First-principles data

Ru(cod)(CO)3 adsorbed on Ru(0001), cod: 1,5-cyclooctadiene | rev-vdW-DF2 (remark: a ligand is bound by another atom than usual) | longest intra-adsorbate C-O bond length: 1.25 angstrom
Al(acac)Cl2 adsorbed on Al-terminated θ-CuAl2(001), acac: acetylacetonate | rev-vdW-DF2 (remark: an adsorbate has partly split) | longest intra-adsorbate C-O bond length: 1.50 angstrom | longest intra-adsorbate Al-Cl bond length: 2.84 angstrom